How well do first-principles methods describe M-type hexaferrite CaFe12O19?

Curie temperature: lab: 718 K (magnetoplumbite, stabilized with some La2O3) | calculated: r2SCAN linear response, Monte Carlo 756 K